First-principles data

Within PET-MAD-S 1.6 (machine-learned potential), the gallium germanide GaGe5 in P-3m1, trigonal (remark: doubtful: it relaxed to a cell whose proportions differ from the given one's by over 8%) is found to have an elastic constant C11 of 60.51 GPa, an elastic constant C12 of 63.09 GPa, an elastic constant C13 of 67.03 GPa, an elastic constant C33 of 86.30 GPa and an elastic constant C44 of 3.76 GPa.
Within PET-OMat-S (machine-learned potential), CaZn2SiAs in I4mm, tetragonal is found to have an elastic constant C11 of 115.8 GPa, an elastic constant C12 of 17.40 GPa, an elastic constant C13 of 37.82 GPa, an elastic constant C33 of 104.7 GPa and an elastic constant C44 of -3.79 GPa.
the titanium niobium antimonide TiNbSb in I4/mmm, tetragonal was studied in PET-MAD-S 1.6 (machine-learned potential), where its elastic constant C11 equals 120.3 GPa, its elastic constant C12 equals 131.1 GPa, its elastic constant C13 equals 73.75 GPa, its elastic constant C33 equals 243.3 GPa and its elastic constant C44 equals 44.55 GPa.
Within PBEsol, K2HgF5 in P4/mmm (remark: doubtful: the cell is unstable against strain in DFT) is found to have an elastic constant C11 of 26.08 GPa, an elastic constant C12 of 6.51 GPa, an elastic constant C13 of 14.60 GPa, an elastic constant C33 of 51.49 GPa and an elastic constant C44 of -39.59 GPa.
scheelite LuNbO4 was studied in PET-OMAD-S (machine-learned potential) (remark: doubtful: the cell is unstable against strain in DFT), where its elastic constant C11 equals 222.7 GPa, its elastic constant C12 equals 125.9 GPa, its elastic constant C13 equals 45.69 GPa, its elastic constant C33 equals 124.7 GPa and its elastic constant C44 equals -5.89 GPa.
Within PET-MAD-S 1.6 (machine-learned potential), YAu2Mg2 intermetallic in I4/mmm, tetragonal is found to have an elastic constant C11 of 72.88 GPa, an elastic constant C12 of 80.04 GPa, an elastic constant C13 of 67.65 GPa, an elastic constant C33 of 134.7 GPa and an elastic constant C44 of 25.72 GPa.
YPdGa6 intermetallic in P4/mmm, tetragonal was studied in SevenNet-l3i5 (machine-learned potential), where its elastic constant C11 equals 89.09 GPa, its elastic constant C12 equals 68.98 GPa, its elastic constant C13 equals 77.05 GPa, its elastic constant C33 equals 84.15 GPa and its elastic constant C44 equals 0.16 GPa.
Within HSE06, HgTaPd in P4/nmm (remark: doubtful: the cell is unstable against strain in DFT) is found to have an elastic constant C11 of 179.6 GPa, an elastic constant C12 of 105.2 GPa, an elastic constant C13 of 45.10 GPa, an elastic constant C33 of 83.02 GPa and an elastic constant C44 of -15.00 GPa.
the zinc lead selenide ZnPb2Se3 in P-3m1, trigonal was studied in SevenNet-l3i5 (machine-learned potential), where its elastic constant C11 equals 45.49 GPa, its elastic constant C12 equals 69.42 GPa, its elastic constant C13 equals 42.90 GPa, its elastic constant C33 equals 90.92 GPa and its elastic constant C44 equals 11.97 GPa.
Within PET-OMat-S (machine-learned potential), Co2STe in P-4m2, tetragonal (remark: doubtful: the cell is unstable against strain in DFT) is found to have an elastic constant C11 of 134.9 GPa, an elastic constant C12 of 113.3 GPa, an elastic constant C13 of 83.11 GPa, an elastic constant C33 of 87.83 GPa and an elastic constant C44 of -1.97 GPa.
Within PBEsol, the titanium gold silicide TiAuSi2 in P4/mmm, tetragonal (remark: doubtful: the cell is unstable against strain in DFT) is found to have an elastic constant C11 of 145.5 GPa, an elastic constant C12 of 185.4 GPa, an elastic constant C13 of 113.1 GPa, an elastic constant C33 of 225.9 GPa and an elastic constant C44 of 40.47 GPa.
Within MACE-MPA-0 (machine-learned potential), Sr2BaBN3 in P4/mmm, tetragonal is found to have an elastic constant C11 of 103.5 GPa, an elastic constant C12 of 28.90 GPa, an elastic constant C13 of 29.14 GPa, an elastic constant C33 of 141.0 GPa and an elastic constant C44 of -10.25 GPa.
Within r2SCAN, the silver rhenium oxide AgReO4 in I-4, tetragonal is found to have an elastic constant C11 of 2.29 GPa, an elastic constant C12 of 0.17 GPa, an elastic constant C13 of 1.41 GPa, an elastic constant C33 of 1.28 GPa and an elastic constant C44 of 0.07 GPa.
BiSbO4 in I41/a, tetragonal was studied in SG4 (remark: doubtful: the cell is unstable against strain in DFT), where its elastic constant C11 equals 177.8 GPa, its elastic constant C12 equals 165.9 GPa, its elastic constant C13 equals 76.22 GPa, its elastic constant C33 equals 161.7 GPa and its elastic constant C44 equals 18.27 GPa.
Within MACE-MPA-0+D3(BJ) (machine-learned potential), tetragonal LiYO2 in I41/amd (remark: doubtful: it relaxed to a cell whose proportions differ from the given one's by over 8%) is found to have an elastic constant C11 of 34.40 GPa, an elastic constant C12 of 338.4 GPa, an elastic constant C13 of 57.48 GPa, an elastic constant C33 of 60.77 GPa and an elastic constant C44 of 64.06 GPa.
Ba2CdTeO6 in R-3, rhombohedral was studied in PBEsol (remark: doubtful: the cell is unstable against strain in DFT), where its elastic constant C11 equals 139.5 GPa, its elastic constant C12 equals 136.6 GPa, its elastic constant C13 equals 85.24 GPa, its elastic constant C33 equals 192.2 GPa and its elastic constant C44 equals 32.64 GPa.